DFT results

compound & case & theory & remark & ¹⁷O NMR quadrupolar coupling parameter C_Q [MHz] \\
\hline
a-InGaZnO (In:Ga:Zn = 2:3:1) & O atom (bonded to 1 In and 2 Ga; 3.49 Å from the defect) at an O vacancy (charge +2; the missing O was bonded to 4 In; nearest metals In at 2.0 Å, In at 2.3 Å, In at 2.3 Å, In at 2.4 Å and Ga at 3.8 Å) & LAK on r2SCAN geometries & such values missed their lab check; a learned potential made the glass; includes a lasting rearrangement of the glass & 4.96 \\
a-InGaZnO (In:Ga:Zn = 3:1:1) & O atom (bonded to 3 In and 1 Zn; 2.97 Å from the defect) at an O vacancy holding two H (charge +2; as one H on metal and a hydroxyl; the missing O was bonded to 2 In and 1 Ga; nearest metals Ga at 1.7 Å, In at 2.3 Å, In at 2.9 Å, In at 3.3 Å and Zn at 3.4 Å) & HSE06 on r2SCAN geometries & such values missed their lab check; a learned potential made the glass; includes a lasting rearrangement of the glass & -4.26 \\